First-principles data

We ran r²SCAN+rVV10 on the band of the Hf-Cl stretch of Cl bonded to Hf (one mode per cell) at the reacting site after the step HfCl4 → HfCl3* + Cl* on W(110)-(2×1)-O with O in threefold hollows at half-monolayer coverage (1.1 nm² cell) (remark: not checked against measurements; the product may have lower forms) and found that its out-of-plane IR intensity per cell is 47 km/mol.
When the band of the O-H stretch of OH bonded to Ga (one mode per cell) at the reacting site before the step O-H* + O-SiH3* → (O)2SiH2* + H2 (earlier: SiH3(NiPr2) binds at O-H and loses NiPr2 as HNiPr2) on amorphous InGaZnO4 with 6.9 OH per nm² (1.2 nm² cell) is calculated with PBEsol (remark: not checked against measurements; one small patch, and a learned potential made the glass; rough, from few k-points), the in-plane infrared intensity I$_{x}$ + I$_{y}$ per cell is 41 km/mol.
When the band of the O-H stretch of hydrogen-bonded OH bonded to Si (the 4th highest in wavenumber of 4 such; one mode per cell) at the reacting site before the step Si-O-H* + HfCl4 → Si-O-HfCl3* + HCl (earlier: SiCl4 binds at O-H and loses Cl as HCl, then H2O replaces the grafted group's Cl with OH, releasing HCl (three times)) on alpha-cristobalite SiO$_{2}$ (101) surface carrying 4.9 × 10¹⁴ single silanols/cm² (1.6 nm² cell) is calculated with PBEsol (remark: not checked against measurements; rough, from few k-points), the in-plane infrared intensity I$_{x}$ + I$_{y}$ per cell is 590 km/mol.
When the band of the rock of CH2 bonded to C and Zn (one mode per cell) at the reacting site after the step O-SiMe3* + ZnEt2 → O-ZnEt* + SiMe3Et (earlier: SiMe3(NMe2) binds at O-H and loses NMe2 as HNMe2) on hydroxylated α-Al$_{2}$O$_{3}$(0001) slab bearing 15.3 bridging OH per square nanometer of surface (1.4 nm² cell) is calculated with PBEsol (remark: not checked against measurements; another conformer than in r2SCAN+rVV10; the product may have lower forms; rough, from few k-points), the in-plane infrared intensity I$_{x}$ + I$_{y}$ per cell is 49 km/mol.
When the band of the Si-N stretch of NH2 bonded to Hf and Si (4 modes per cell) at the reacting site before the step N-HfCl(NH2)2* + NH3 → N-Hf(NH2)3* + HCl (earlier: HfCl4 binds at N-H and loses Cl as HCl, then NH3 replaces the grafted group's Cl with NH2, releasing HCl (twice)) on β-Si$_{3}$N$_{4}$(0001) with 6.0 NH$_{2}$/nm² and 6.0 NH/nm² (1.5 nm² cell) is calculated with PBEsol (remark: not checked against measurements; less sure, as it couples to atoms that were held), the out-of-plane IR intensity per cell is 16 km/mol.
We ran r²SCAN+rVV10 on the band of the bend of SiH bonded to Ge and two Si (2 modes per cell) beside the reacting site before the step Si2H6(g) → Si2H5* + H* (at two bonded surface atoms (bare Si and bare Ge)) on Si(110) covered with hydrogen except at the reacting site (1.3 nm² cell) (remark: not checked against measurements) and found that its out-of-plane IR intensity per cell is 1.3 km/mol.
We ran rev-vdW-DF2 on the band of the symmetric C-H stretch of CH3 bonded to Si (one mode per cell) at the reacting site after the step SiMe3(NMe2) → SiMe3* + NMe2* on adsorbate-free Mo(110) (1.1 nm² cell) (remark: not checked against measurements; the product may have lower forms) and found that its out-of-plane IR intensity per cell is 12 km/mol.
We ran rev-vdW-DF2 on the band of the scissor of CH2 bonded to C and Zn (one mode per cell) at the reacting site after the step ZnEt2 → ZnEt* + Et* on Ru(0001)-(2×2)-O (hcp hollow, 1/4 ML) (1.0 nm² cell) (remark: not checked against measurements; the product may have lower forms) and found that its out-of-plane IR intensity per cell is 0.4 km/mol.
When the band of the symmetric Hf-O stretch of O bonded to Hf and two Sn (mixed with the skeletal bend at Sn bonded to six O; one mode per cell) at the reacting site after the step HfCl4 → HfCl3* + Cl* on adsorbate-free rutile SnO$_{2}$(110) (1.3 nm² cell) is calculated with r²SCAN+rVV10 (remark: not checked against measurements; the product may have lower forms), the out-of-plane IR intensity per cell is 68 km/mol.
We ran PBEsol on the band of the antisymmetric C-H stretch of CH3 bonded to Si (6 modes per cell) at the reacting site after the step SiMe3(NMe2) → SiMe3* + NMe2* on adsorbate-free Au(111) (1.2 nm² cell) (remark: not checked against measurements; the real surface's full reconstruction is left out; the product may have lower forms) and found that its out-of-plane IR intensity per cell is 9.4 km/mol.
When the band of the bend of NH bonded to three Ga (2 modes per cell) at the reacting site after the step N-H* + SiMe3(NMe2) → N-SiMe3* + HNMe2 on (10$\bar{1}$0) face of GaN whose topmost Ga atoms each carry one NH$_{2}$ and whose topmost N atoms each carry one H (1.0 nm² cell) is calculated with PBEsol (remark: not checked against measurements; another conformer than in r2SCAN+rVV10; the product may have lower forms; rough, from few k-points), the in-plane infrared intensity I$_{x}$ + I$_{y}$ per cell is 240 km/mol.
We ran rev-vdW-DF2 on the band of the O-H stretch of OH bonded to two Hf (2 modes per cell) at the reacting site after the step O-H* + O-HfCl3* → (O)2HfCl2* + HCl (earlier: HfCl4 binds at O-H and loses Cl as HCl; one surface proton had also moved) on hydroxyl-covered monoclinic HfO$_{2}$(001) with 7.6 bridged OH groups per nm² (1.1 nm² cell) (remark: not checked against measurements; the product may have lower forms) and found that its out-of-plane IR intensity per cell is 16 km/mol.
We ran r²SCAN+rVV10 on the band of the antisymmetric C-H stretch of CH3 bonded to N (the 3rd highest in wavenumber of 3 such; 2 modes per cell) at the reacting site after the step Ti(NMe2)4 → Ti(NMe2)3* + NMe2* on adsorbate-free Ir(111) (1.0 nm² cell) (remark: not checked against measurements; the product may have lower forms) and found that its out-of-plane IR intensity per cell is 0.2 km/mol.
When the band of the bend of OH bonded to Hf and Zr (mixed with the bend of OH bonded to Hf and two Zr; the highest in wavenumber of 3 such; one mode per cell) at the reacting site after the step O-HfCl3* + H2O → O-HfCl2(OH)* + HCl (earlier: HfCl4 binds at O-H and loses Cl as HCl) on hydroxyl-covered monoclinic ZrO$_{2}$($\bar{1}$11) with 4.5 bridged OH groups per nm² (1.3 nm² cell) is calculated with PBEsol (remark: not checked against measurements; the product may have lower forms), the out-of-plane IR intensity per cell is 0.4 km/mol.
When the band of the O-H stretch of OH bonded to three La (the higher in wavenumber of 2 such; 3 modes per cell) at the reacting site before the step O-H* + MoO2Cl2 → O-MoO2Cl* + HCl on hexagonal La$_{2}$O$_{3}$(0001) hydroxylated to 10.0 OH groups per nm² (1.2 nm² cell) is calculated with rev-vdW-DF2 (remark: not checked against measurements; one of several forms of this termination), the out-of-plane IR intensity per cell is 20 km/mol.